LAK gives triclinic Y2Ga2AlInN6 (P1, no. 1) (remark: doubtful: it includes the strain energy of another functional's geometry) an enthalpy of mixing ΔH_mix from the Cm end members YGaAlN3 and YGaInN3 of -8.000 meV per atom.